First-principles data

With r2SCAN, we obtain for Y2HfAg (space group P4/mmm) an energy of formation of 0.0 eV per atom.